r2SCAN gives La2Mg3Pd2 (space group C2/m) a real part ε1 of the complex permittivity for 633 nm light of -8.1 and an imaginary dielectric function ε2(633 nm) of 19.

HSE06 gives ZnSn(SO4)3 (space group R3c) a calculated band gap of 4.59 eV.

r²SCAN+rVV10 predicts that NaSr2YSe4 (space group P2/m) has an energy separation between the two highest valence bands of 0.01 eV.

r2SCAN predicts that PaPd6In (space group P4/mmm) has a R(450 nm) of 56 %, a R(550 nm) of 58 %, a R(633 nm) of 57 % and a R(650 nm) of 57 %.

r²SCAN+rVV10 predicts that Cs4La3USe8 (space group R-3m) has a mean atoms-in-molecules (AIM) basin volume for Cs of 39.0 Å^3, a mean atoms-in-molecules (AIM) basin volume for La of 22.6 Å^3, a mean atoms-in-molecules (AIM) basin volume for U of 23.4 Å^3 and a mean atoms-in-molecules (AIM) basin volume for Se of 39.9 Å^3.

r2SCAN gives HfNi4Al8 (space group I4/mmm) a Hf-site Vzz of 1.35 ×10²¹ V/m², an EFG asymmetry parameter η at the Hf site of 0.00, a magnitude of CQ(Hf) of 110 MHz, a maximum hafnium nuclear quadrupole resonance (NQR) frequency of 23.6 MHz, a Ni-site Vzz of -3.39 ×10²¹ V/m² and an EFG asymmetry parameter η at the Ni site of 0.26.

r2SCAN gives NbMnGe (space group Pnma) a bulk modulus B of 140 GPa.

r²SCAN+rVV10 predicts that Tl3La2ScTe6 (space group C2/m) has a mean Bader charge on thallium atoms of 0.49 e, a mean Bader charge on lanthanum atoms of 1.72 e, a mean Bader charge on scandium atoms of 1.71 e and a mean Bader charge on tellurium atoms of -1.10 e.

r2SCAN predicts that Ho3SbO3 (space group C2/m) (remark: 4f levels left out) has a first-order pressure coefficient of the electronic gap of 10.6 meV/GPa, a calculated change in band gap per unit volumetric strain of -1.18 eV, a calculated volume deformation potential of the minimum direct band gap of -1.67 eV and a B of 111 GPa.

r²SCAN+rVV10 gives Sr2In2Bi3 (space group C2/m) a V/N of 34.5 Å^3/atom.

r2SCAN gives Pd3Au5 (space group Cmmm) a PDOS(EF) of palladium 4d orbitals per eV per atom of Pd of 0.38 and a PDOS(EF) of gold 5d orbitals per eV per atom of Au of 0.11.

r2SCAN predicts that Mg3PdCu (space group Cmcm) has an elastic constant C44 of 60.1 GPa, an elastic constant C55 of 22.5 GPa and an elastic constant C66 of 58.8 GPa.